{"compound": "Sr2Cu2HfSe5", "space_group": "C2/m", "system": "(010) surface, 8.0 Å film", "method": "DFT (r2SCAN)", "theoretical band gap [eV]": 1.72}
{"compound": "(100)-oriented TiCu3 surface", "space_group": "Pmmn", "system": "4.3 Å film", "method": "DFT (r2SCAN)", "density of states within about 0.2 eV of the Fermi level [states/eV per atom]": 0.938}
{"compound": "(101)-oriented MoPt surface", "space_group": "P4/mmm", "system": "11.3 Å film", "method": "BEEF-vdW", "work function [eV]": 5.22}
{"compound": "(11-20)-oriented Mg4ZnSe5 surface", "space_group": "R3m", "system": "8.3 Å film", "method": "PET-OMat-S (machine-learned potential)", "surface energy [J/m²]": 0.40}
{"compound": "arsenic pentaselenide (As2Se5)", "space_group": "Fdd2", "system": "P dopant on an As site (PAs), 1 in 12", "method": "DD-RSH-CAM", "remark": "doubtful: the cells may differ in a second way, such as a distortion that only some of them made, so their differences needn't come from the stated change", "theoretical widest gap near the Fermi level [eV]": 3.010, "theoretical gap between filled and empty levels [eV]": 3.010}
{"compound": "rutile germanium dioxide", "space_group": "P42/mnm", "system": "Li dopant on a Ge site (LiGe), 1 in 8", "method": "PBEsol+SOC", "remark": "doubtful: the moment doesn't fit the electron count, so bands are partly filled on this k-mesh", "net spin moment of the cell [μB]": 2.655, "largest spin moment on one atom [μB]": 0.289, "largest orbital moment on one atom, in size [μB]": 0.004}
{"compound": "Sn3Ge11", "space_group": "R3m", "method": "HISS", "density of states within about 0.4 eV of the Fermi level [states/eV per atom]": 0.022}
{"compound": "Ti3Hf2C2N3", "space_group": "Imm2", "system": "neutral C vacancy (VC) (next to 2 Hf and 4 Ti), 50-atom cell", "method": "hybrid DFT (HSE06)", "density of states within about 0.4 eV of the Fermi level [states/eV per atom]": 0.268}
{"compound": "Mg3ScNi4", "space_group": "P4/mmm", "system": "neutral Ni vacancy (next to 8 Mg and 6 Ni), 32-atom cell, from the pure elements", "method": "SevenNet-l3i5 (machine-learned potential)", "formation energy [eV]": 0.43}
{"compound": "Y3ZrRh4", "space_group": "P4/mmm", "system": "Hf dopant on an Y site (HfY) (14-fold site), 1 in 12", "method": "HSE12", "density of states within about 0.4 eV of the Fermi level [states/eV per atom]": 0.406}
{"compound": "(010)-oriented TiIr5 surface", "space_group": "Cmmm", "system": "11.6 Å film", "method": "r2SCAN+SOC", "surface energy [J/m²]": 2.81}
{"compound": "LiCd2GaSe4", "space_group": "I-42m", "method": "r2SCAN-L", "formation energy [eV per atom]": -0.86}
{"compound": "(110)-oriented Y8FeGa2 surface", "space_group": "C2/m", "system": "9.5 Å film", "method": "DFT (r2SCAN)", "mean distance to the nearest neighbour [Å]": 2.817, "distance between the film's outermost nuclei [Å]": 9.053, "shortest distance between two atoms [Å]": 2.584}
{"compound": "scheelite-type BaWO4", "space_group": "I41/a", "system": "Ag substituting for W, 1 in 4", "method": "hybrid DFT (HSE06)", "substitution energy [eV]": 15.37}
{"compound": "Ba3In2P4", "space_group": "C2/m", "method": "DFT-PBEsol", "volume [Å³ per atom]": 28.4}
{"compound": "wolframite-type scandium niobate", "space_group": "P2/c", "system": "In dopant on a Sc site (InSc), 1 in 4", "method": "DFT-PBEsol", "substitution energy [eV]": 5.17}
{"compound": "chalcopyrite AgInSe2", "space_group": "I-42d", "system": "W substituting for In, 1 in 8", "method": "DFT (r2SCAN)", "lattice constant a [Å]": 6.128, "lattice constant c [Å]": 11.88, "mean distance from the doped site to its 4 nearest neighbours [Å]": 2.425, "change in volume per atom [%]": -0.733}
{"compound": "CaGa4O7", "space_group": "C2/c", "system": "W dopant on a Ca site (WCa), 1 in 4", "method": "DFT-PBEsol", "remark": "doubtful: the moment doesn't fit the electron count, so bands are partly filled on this k-mesh", "net spin moment of the cell [μB]": 2.936, "largest spin moment on one atom [μB]": 1.461}
{"compound": "Sr5Bi3O", "space_group": "Fmmm", "system": "neutral antisite Sr on the Bi sublattice (SrBi) (site 1 of 3), 36-atom cell, from the pure elements", "method": "PET-OMat-S (machine-learned potential)", "formation energy [eV]": 3.07}
{"compound": "Cu2MnGeS4", "space_group": "Fmm2", "method": "WC", "net magnetic moment [μB per atom]": 0.62}
{"compound": "(11-20)-oriented Ba4SSe3 surface", "space_group": "R-3m", "system": "4.6 Å film", "method": "DFT (LDA)", "remark": "doubtful: it includes the strain energy of another functional's geometry", "surface energy [J/m²]": 0.64}
{"compound": "Pd2Al", "space_group": "Pnma", "method": "HSE12s", "density of states within about 0.4 eV of the Fermi level [states/eV per atom]": 0.284}
{"compound": "RbCrC2O6", "space_group": "R-3", "system": "neutral C vacancy, 40-atom cell", "method": "DFT (LDA)", "net spin moment of the cell [μB]": 8, "largest spin moment on one atom [μB]": 2.990}
{"compound": "Ta2Si3C5", "space_group": "Cm", "method": "r2SCAN+rVV10", "density of states within about 0.4 eV of the Fermi level [states/eV per atom]": 0.347}
{"compound": "Fe2Pd8Ag", "system": "(100)-oriented film, about 13 Å thick (on the ordered crystal's own axes), with Ni for the outermost Fe", "method": "hybrid DFT (HSE06)", "density of states within about 0.2 eV of the Fermi level [states/eV per atom]": 0.358, "spin polarisation near the Fermi level [%]": -39.91, "largest spin moment on one atom [μB]": 3.796}
{"compound": "CaMgLa2", "space_group": "P4/mmm", "method": "WC", "density of states within about 0.2 eV of the Fermi level [states/eV per atom]": 1.082, "mean Fermi velocity [10⁵ m/s]": 2.535}
{"compound": "(100)-oriented Cs2GeF2Cl4 surface", "space_group": "I4/mmm", "system": "3.5 Å film", "method": "DFT (LDA)", "theoretical band gap [eV]": 3.52}
{"compound": "(101)-oriented Cr8Rh surface", "space_group": "I4/mmm", "system": "10.8 Å film", "method": "DFT (r2SCAN)", "work function [eV]": 4.02}
{"compound": "IrCo", "space_group": "I41/amd", "method": "DFT (r2SCAN)", "density of states within about 0.2 eV of the Fermi level [states/eV per atom]": 1.076, "mean Fermi velocity [10⁵ m/s]": 3.628, "spin polarisation near the Fermi level [%]": -22.64, "largest spin moment on one atom [μB]": 1.647}
{"compound": "Cd4ZnSTe4", "space_group": "Cm", "system": "Bi dopant on a Te site (BiTe) (site 2 of 4), 1 in 12", "method": "DFT-PBEsol", "substitution energy [eV]": 1.80}
{"compound": "dibarium nitride (Ba2N)", "space_group": "R-3m", "system": "(10-11) slab, 10.1 Å film", "method": "DFT (LDA)", "remark": "doubtful: it includes the strain energy of another functional's geometry", "surface energy [J/m²]": 0.33}
{"compound": "CdZnS2", "system": "(110)-oriented film, about 10 Å thick ({21-30} on the underlying hexagonal axes)", "method": "AM05", "electron affinity [eV]": 3.79}